Sc3MnIn2 (P4/mmm) by HISS (remark: doubtful) -> atomic volume 22 Å³ per atom